formula; symmetry; system; functional; average DOS within approximately ±0.2 eV of the Fermi level [states/eV per atom]
MgLaPt; P4/nmm; (100) surface, 4.2 Å film; TM; 0.756